Simulation summary

Task: estimate the DFT (r2SCAN) result for fcc Cu Σ11 (113)[1-10] symmetric tilt grain boundary containing Fe solute (one solute atom per 0.85 nm²) (remark: this method missed its lab check).
Answer: segregation energy at the most stable site, relative to a substitutional site in bulk Cu (negative = favorable segregation) -0.03 eV

Task: estimate the DFT-PBEsol result for the clean m-WO$_3$(001) surface with an adsorbed Co_4 cluster (lowest form found, unreacted with the surface) (remark: the same calculation in r2SCAN+rVV10 missed its lab check).
Answer: energy per atom relative to the bulk metal 1.48 eV, average binding energy per atom of the supported cluster, free-atom reference (positive = bound) 4.34 eV and binding energy relative to separate adsorbed clusters of 2 and 2 atoms (positive if bound) -0.15 eV

Task: estimate the B3LYP-D4/C-PCM with no outer waters result for the [Ga(C$_4$H$_{13}$N$_3$)(H$_2$O)$_3$]³⁺ complex in water (octahedral, singlet, ligand bound by 3 amine N; ligand, in any protonation state: diethylenetriamine).
Answer: largest harmonic wavenumber 3794 1/cm

Q: What does r²SCAN ΔSCF give for the (C$_\text{Si}$–Hf$_\text{Si}$) defect complex in beta-Si$_3$N$_4$ (charge -2, atom: N with 1 C at 1.31 Å, 1 Si at 1.74 Å and 1 Hf at 2.11 Å, 1.3 Å from the defect) (remark: such values missed their lab check)?
A: The N 1s core-level shift relative to the same site in the perfect crystal is -0.50 eV, the N 1s core-level binding energy shift relative to the average over N sites in the perfect crystal is -0.81 eV, the N 1s initial-state CLS vs. the equivalent site in defect-free bulk is -0.21 eV and the final-state relaxation contribution to the N 1s BE shift from the perfect-lattice value at the same site is -0.29 eV.